Calculated properties

| Crystal | Symmetry | Case | Functional | Result |
|---|---|---|---|---|
| monoclinic niobium ditelluride | C2/m | ε_biax = -0.8% in the (001) plane | optB88-vdW | electronic DOS in a window of about ±0.2 eV centered on the Fermi energy 0.442 states/eV per atom; strain-induced change in total energy 0.992 meV per atom; average in-plane stress (σ_xx + σ_yy)/2 (tensile > 0) -0.760 GPa |
| cobalt disilicide | I4/mmm | - | DFT (PBEsol) | electronic DOS in a window of about ±0.2 eV centered on the Fermi energy 0.353 states/eV per atom; ⟨v_F⟩ 5.855 10⁵ m/s; energy relative to the fluorite phase 359.2 meV per atom |